First-principles data

1. C18H8N4O2 (C2/m), +2% axial strain in the [100] direction: AK13 (remark: doubtful) electron effective mass m* 3.71 m_0
2. NaAs3O4I2 (Amm2), P = 4 GPa: r2SCAN electron effective mass m* 0.32 m_0
3. CsAg2AuS2 (C2/c), in the RbAg2AuS2 lattice: r2SCAN electron effective mass m* 0.48 m_0
4. Cd2Mg6S5Te3 (P3m1): r2SCAN+rVV10 electron effective mass m* 0.28 m_0
5. B3 BeS, +1.5% biaxial strain parallel to (111): WC electron effective mass m* 0.37 m_0
6. rhombohedral YOCl: rev-vdW-DF2 electron effective mass m* 1.29 m_0
7. YCoZn4 (F-43m): PBEsol electron effective mass m* 0.89 m_0
8. K4WO5 (I4), +2% biaxial strain in the (110) plane, other dimensions held: r2SCAN electron effective mass m* 0.74 m_0
9. Sc2S2Se (Immm), strained +4.5% in shear between [001] and [100]: HSE06 electron effective mass m* 0.45 m_0
10. CdIn4P4Se (R3m): r2SCAN electron effective mass m* 0.07 m_0
11. C6H14N8NiO2 (P21/c), P = 8 GPa: SCAN electron effective mass m* 3.62 m_0
12. Zn4Sn2S3Se3 (Cm): PBEsol electron effective mass m* 1.08 m_0